Computed values

* monoclinic HfO2 in P21/c, Rh on Hf's site, in its lowest form at each charge: r²SCAN (remark: the spin is unsure; the supercell may bias an open shell's anisotropy; not checked against measurements) lowest principal value of the defect elastic dipole, q = +1, Fermi energy at the valence-band maximum (expansion positive) -10.9 eV, P2 (principal elastic dipole components ordered P1 ≤ P2 ≤ P3, positive = expansive), q = +1, EF = E_VBM -3.1 eV, largest principal value of the elastic dipole tensor in charge state +1 with the Fermi level at the VBM (positive for lattice expansion) 0.5 eV
* wurtzite AlN, As on the Al site, in its lowest form at each charge: r²SCAN (remark: not checked against measurements) lowest principal value of the defect elastic dipole, q = -2, Fermi energy at the valence-band maximum (expansion positive) 11.2 eV, P2 (principal elastic dipole components ordered P1 ≤ P2 ≤ P3, positive = expansive), q = -2, EF = E_VBM 20.0 eV, largest principal value of the elastic dipole tensor in charge state -2 with the Fermi level at the VBM (positive for lattice expansion) 26.3 eV
* diamond cubic Si, substitutional Cu atom, in its lowest form at each charge: HSE (remark: the spin is unsure) lowest principal value of the force dipole tensor at defect charge q = 0 (positive when it dilates the crystal) -10.5 eV, P2 (q = 0), elastic dipole tensor eigenvalue with P1 ≤ P2 ≤ P3 (positive for expansion) -0.9 eV, elastic dipole tensor, max. principal value (q = 0, > 0 for expansion) 5.7 eV
* 4H-SiC in P63mc, interstitial Pd, in the lowest form on its migration path: GGA-PBEsol (remark: a rival form or path lies close; not checked against measurements) lowest principal value of the force dipole tensor at defect charge q = 0 (positive when it dilates the crystal) 17.9 eV, P2 (q = 0), elastic dipole tensor eigenvalue with P1 ≤ P2 ≤ P3 (positive for expansion) 26.5 eV, elastic dipole tensor, max. principal value (q = 0, > 0 for expansion) 36.8 eV
* alpha-quartz SiO2 in P3221, interstitial As, in the lowest form on its migration path: GGA-PBEsol (remark: a rival form or path lies close; depends on the cell's size; not checked against measurements) lowest principal value of the defect elastic dipole, q = -1, Fermi energy at the valence-band maximum (expansion positive) 0.6 eV, P2 (principal elastic dipole components ordered P1 ≤ P2 ≤ P3, positive = expansive), q = -1, EF = E_VBM 9.6 eV, largest principal value of the elastic dipole tensor in charge state -1 with the Fermi level at the VBM (positive for lattice expansion) 13.4 eV
* theta-Al2O3 in C2/m, vacancy of Al next to a vacancy of O, in its lowest form at each charge: r²SCAN (remark: the supercell may bias an open shell's anisotropy; not checked against measurements) lowest principal value of the defect elastic dipole, q = +1, Fermi energy at the valence-band maximum (expansion positive) -6.5 eV, P2 (principal elastic dipole components ordered P1 ≤ P2 ≤ P3, positive = expansive), q = +1, EF = E_VBM -2.1 eV, largest principal value of the elastic dipole tensor in charge state +1 with the Fermi level at the VBM (positive for lattice expansion) 2.7 eV
* bixbyite In2O3, interstitial O neighboring Si on the In site, in its lowest form at each charge: HSE (remark: not checked against measurements) lowest principal value of the defect elastic dipole, q = -1, Fermi energy at the valence-band maximum (expansion positive) -1.9 eV, P2 (principal elastic dipole components ordered P1 ≤ P2 ≤ P3, positive = expansive), q = -1, EF = E_VBM 2.6 eV, largest principal value of the elastic dipole tensor in charge state -1 with the Fermi level at the VBM (positive for lattice expansion) 18.9 eV
* wurtzite GaN in P6_3mc, Sr on the Ga site, in its lowest form at each charge: r²SCAN (remark: not checked against measurements) lowest principal value of the defect elastic dipole, q = -1, Fermi energy at the valence-band maximum (expansion positive) 18.7 eV, P2 (principal elastic dipole components ordered P1 ≤ P2 ≤ P3, positive = expansive), q = -1, EF = E_VBM 19.3 eV, largest principal value of the elastic dipole tensor in charge state -1 with the Fermi level at the VBM (positive for lattice expansion) 19.3 eV